crystal	symmetry	case	functional	strain energy [meV per atom]	⟨σ∥⟩ (tension positive) [GPa]
In3GaSbAs3	Amm2, No. 38	ε_biax = +3.6% in the (100) plane	r²SCAN	24.31	3.693